DFT results

[transition-state theory on RPBE with r2SCAN+rVV10's prefactor] a single Y adatom on Al(100) (remark: the same calculation in r2SCAN+rVV10 missed its lab check on barriers; the prefactor is assumed, and may be tenfold off): rate per path of exchange with a surface atom (25 °C) = 1.1e+08 s⁻¹, rate per path of exchange with a surface atom (100 °C) = 8.2e+08 s⁻¹, rate per path of exchange with a surface atom (250 °C) = 8.2e+09 s⁻¹, rate per path of exchange with a surface atom (400 °C) = 2.9e+10 s⁻¹